Computed values

Compound	Symmetry	System	Method	Remark	Result
PuGe3	Pm-3m	-	DFT (r2SCAN)	not the ground state	magnetic moment 1.3 μB/atom
BaSrO2	P4/mmm, no. 123	-	OFR2	-	theoretical band-gap energy 2.2 eV
Zr4Ga3Al	Pmm2, no. 25	-	PET-OMat-S (machine-learned potential)	without LO-TO splitting	highest optical phonon frequency at Γ 349 cm^-1
B7NP6	I-4m2, no. 119	+3% equibiaxial strain in (001), other strain components zero	hybrid DFT (HSE06)	-	theoretical band-gap energy 1.4 eV